Simulation summary

* tetragonal barium molybdate: HSE06 formation energy -2.6 eV per atom [measured: formation enthalpy = -370 kcal/mol (298 K)]
* skutterudite rhodium triantimonide: HSE06+D3 isotropic shear modulus 67.6 GPa, isotropic Young's modulus 170 GPa, isotropic Poisson's ratio 0.257, elastic constant C11 229 GPa, elastic constant C12 60.2 GPa, elastic constant C13 60.2 GPa